Computed values

r2SCAN+U predicts that Mg₃Fe₂O₇ (110) (space group Cmc2₁) (outermost layer O, subsurface Mg and O) has an outer atoms move out from slab middle (O) of -0.39 Å.
r²SCAN predicts that PdAsSe (210) (space group P2₁3) (outermost layer As, subsurface As and 2 Pd) has an outer atoms move out from slab middle (As) of -0.30 Å.
r²SCAN predicts that HoCoGa (100) (space group Pnma) (outermost layer Ho, subsurface Co) has an outer atoms move out from slab middle (Ho) of -0.22 Å.
r²SCAN predicts that the (010) surface of Mg8IrAu2 (space group C2/m) (ending in Mg8IrAu2 over Mg8IrAu2) has an outer atoms move out from slab middle (Ir) of -0.52 Å and an outer atoms move out from slab middle (Au) of -0.17 Å.
r²SCAN gives V₂GaC (101̄1) (space group P6₃/mmc) (outermost layer a half-occupied layer of C, subsurface Ga) an outer atoms move out from slab middle (C) of -0.17 Å.
r²SCAN predicts that Ca₂TiO₄ (111) (space group Fddd) (outermost layer Ca, subsurface O) has an outer atoms move out from slab middle (Ca) of -0.17 Å.
r²SCAN predicts that the (100) surface of IrSn2 (space group Fm-3m) (ending in half a plane of Ir over 2 Sn) has an outer atoms move out from slab middle (Ir) of -0.40 Å.
r2SCAN+rVV10 predicts that elemental bismuth (110) (space group C2/m) (outermost layer Bi, subsurface Bi) has an outer atoms move out from slab middle (Bi) of -0.01 Å.
r2SCAN+rVV10 predicts that C₂₀H₂₈N₈Na₂NiO₆ (012) (space group P1̄) (outermost layer H (out of 3 H), subsurface NH (out of CNH), C (out of C₂NH₂), CH, CNH₂ (out of C₂NH₂), OH, C (out of CNH), C₂O, 2 H (out of 3 H) and Na) has an outer atoms move out from slab middle (H) of 0.08 Å.
r²SCAN gives zinc carbodiimide (110) (space group I4̄2d) (outermost layer N, subsurface C) an outer atoms move out from slab middle (N) of -0.08 Å.
r²SCAN predicts that C15 GdIr₂ (100) (outermost layer a half-occupied layer of Gd, subsurface 2 Ir) has an outer atoms move out from slab middle (Gd) of -0.20 Å.
r²SCAN predicts that ThCr2Si2-type BaRh₂As₂ (001) (outermost layer a half-occupied layer of Ba, subsurface As) has an outer atoms move out from slab middle (Ba) of -0.44 Å.
r²SCAN predicts that Na₃AlP₂ (110) (space group Ibam) (outermost layer a half-occupied layer of Na, subsurface Na) has an outer atoms move out from slab middle (Na) of -0.34 Å.
r2SCAN+U gives MnPdTeO₆ (101̄2) (space group P3̄1c) (outermost layer 2 O, subsurface 2 O and PdTe) an outer atoms move out from slab middle (O) of -0.01 Å.
r²SCAN gives Sr₂Rh₄PtB₄ (111) (space group Fmmm) (outermost layer a half-occupied layer of Rh, subsurface Sr) an outer atoms move out from slab middle (Rh) of -0.11 Å.
r²SCAN gives the (110) surface of L12 Pt3Zn (space group Pm-3m) (ending in half a plane of Pt over PtZn) an outer atoms move out from slab middle (Pt) of -0.24 Å.
r²SCAN gives Fe₃Si₄ (010) (space group C2/m) (outermost layer Fe₃Si₄, subsurface Fe₃Si₄) an outer atoms move out from slab middle (Si) of -0.05 Å.
r²SCAN predicts that Sc₂CrB₆ (100) (space group Pbam) (outermost layer B, subsurface a half-occupied layer of B and Sc) has an outer atoms move out from slab middle (B) of -0.25 Å.
r2SCAN+rVV10 predicts that BaCa₂Se₃ (101̄0) (space group P3̄m1) (outermost layer a half-occupied layer of BaSe, subsurface CaSe) has an outer atoms move out from slab middle (Se) of -0.13 Å and an outer atoms move out from slab middle (Ba) of 0.21 Å.
r²SCAN predicts that lanthanum lutetium oxide (010) (space group Pnma) (outermost layer a half-occupied layer of LaO, subsurface O) has an outer atoms move out from slab middle (La) of -0.12 Å and an outer atoms move out from slab middle (O) of -0.05 Å.
r²SCAN predicts that Ho₂Cu(SO₄)₂(TeO₃)₂ (011) (space group P1̄) (outermost layer a half-occupied layer of O, subsurface a half-occupied layer of S₂O₂, O, a half-occupied layer of O and Ho) has an outer atoms move out from slab middle (O) of -0.07 Å.
r²SCAN gives CaCuSn₃ (131) (space group Cmmm) (outermost layer CuSn₃, subsurface 2 Ca) an outer atoms move out from slab middle (Cu) of -0.53 Å.
r²SCAN gives MnP-type platinum monosilicide (001) (outermost layer Si, subsurface Pt) an outer atoms move out from slab middle (Si) of 0.01 Å.
r²SCAN gives the (111) surface of Pt2NiGe (space group Fmmm) (ending in Ni over PtGe) an outer atoms move out from slab middle (Ni) of -0.15 Å.